Simulation summary

Compound & System & Theory & Bader charge of the S atom (in the top atomic layer) [e] & Bader charge of the S atom (in the second atomic layer) [e] & Bader charge of the S atom (in the third atomic layer) [e] & Bader charge of the S atom (in the fourth atomic layer) [e] & Bader charge of the S atom (in the sixth atomic layer) [e] \\
\hline
clean InSb(110) & neutral S atom on Sb's site, 1.80 nm² cell & r²SCAN+rVV10 & -0.97 & -0.99 & -0.97 & -0.96 & -0.96 \\